Computed values

Hf₀.₅Zr₀.₅O₂:Sc (Pca2₁, 6.25% cation-site substitution, 1.56% of O sites vacant for charge balance), (111) film, +3% biaxial strain, Hf₁₅Zr₁₅Sc₂O₆₃ SQS cell, single domain, axis 1 = long axis, axis 3 ∥ P (fluorite reference) / r2SCAN (remark: not checked against measurements) / out-of-plane d33,f of a substrate-clamped film 3.12 pm/V
Gd-doped wurtzite GaN with Gd on 33.3% of cation sites, (0001) film, +3% biaxial strain, one Ga₃₂Gd₁₆N₄₈ SQS, single-domain / LDA (remark: the same calculation in r2SCAN+rVV10 missed its lab check) / out-of-plane d33,f of a substrate-clamped film 10.53 pm/V
wurtzite-type AlN with zinc substituted on 16.7% and zirconium on 16.7% of the cation sites, (0001) film, +1% biaxial strain, one Al₃₂Zn₈Zr₈N₄₈ SQS, single-domain / PBEsol (remark: the same calculation in r2SCAN+rVV10 missed its lab check) / out-of-plane d33,f of a substrate-clamped film 11.56 pm/V
polar orthorhombic (Pca21) HfO2 with Er on 6.25% of the cation sites and compensating vacancies on 1.56% of the O sites, (111) film at -2% biaxial strain, one quasi-random Hf30Er2O63 cell, single domain, axis 1 the long one and 3 along the polarization as counted from fluorite / r2SCAN (remark: not checked against measurements) / out-of-plane d33,f of a substrate-clamped film -3.02 pm/V
HfO₂:Sc (Pca2₁, 6.25% cation-site substitution, 1.56% of O sites vacant for charge balance), (111) film, -2% biaxial strain, Hf₃₀Sc₂O₆₃ SQS cell, single domain, axis 1 = long axis, axis 3 ∥ P (fluorite reference) / r2SCAN (remark: not checked against measurements) / out-of-plane d33,f of a substrate-clamped film -2.42 pm/V
noncentrosymmetric orthorhombic Pca2₁ polymorph of HfO₂, biaxially strained (-3%) (101) film, monodomain state, direction 1 the long axis and direction 3 the polar axis, with P measured from fluorite / r2SCAN (remark: not checked against measurements) / out-of-plane d33,f of a substrate-clamped film -7.41 pm/V
polar Pca2₁ HfO₂ with anion-site N at 3.12% and charge-compensating O vacancies at 1.56% of the O sites, (111) film, ε_biaxial = 0%, Hf₃₂O₆₁N₂ per cell, monodomain, long axis ∥ x_1, P (vs. fluorite) along +x_3 / PBEsol (remark: not checked against measurements) / out-of-plane d33,f of a substrate-clamped film -1.39 pm/V
polar orthorhombic (Pca21) HfO2 with Y on 6.25% of the cation sites and compensating vacancies on 1.56% of the O sites, (111) film at -1% biaxial strain, one quasi-random Hf30Y2O63 cell, single domain, axis 1 the long one and 3 along the polarization as counted from fluorite / PBEsol (remark: not checked against measurements) / out-of-plane d33,f of a substrate-clamped film -2.22 pm/V
polar orthorhombic (Pca21) HfO2 with Y on 6.25% of the cation sites and Ta on 6.25% of the cation sites, (001) film at -2% biaxial strain, one quasi-random Hf28Y2Ta2O64 cell, single domain, axis 1 the long one and 3 along the polarization as counted from fluorite / LDA (remark: not checked against measurements) / out-of-plane d33,f of a substrate-clamped film -2.26 pm/V
Hf₀.₅Zr₀.₅O₂:Ba (Pca2₁, 6.25% cation-site substitution, 3.12% of O sites vacant for charge balance), (111) film, +2% biaxial strain, Hf₁₅Zr₁₅Ba₂O₆₂ SQS cell, single domain, axis 1 = long axis, axis 3 ∥ P (fluorite reference) / r²SCAN+rVV10 (remark: not checked against measurements; the polar phase is strongly distorted; functionals disagree widely) / out-of-plane d33,f of a substrate-clamped film -0.03 pm/V
noncentrosymmetric orthorhombic Pca2₁ polymorph of Hf₀.₅Zr₀.₅O₂, (011) film, -3% biaxial strain, Hf₁₆Zr₁₆O₆₄ SQS cell, single domain, axis 1 = long axis, axis 3 ∥ P (fluorite reference) / r2SCAN (remark: not checked against measurements) / out-of-plane d33,f of a substrate-clamped film -0.50 pm/V
wurtzite Al0.67Sc0.33N with B on 16.7% of the cation sites, (0001) film at -2% biaxial strain, one quasi-random Al24Sc16B8N48 cell, single domain / PBEsol (remark: the same calculation in r2SCAN+rVV10 missed its lab check) / out-of-plane d33,f of a substrate-clamped film 8.57 pm/V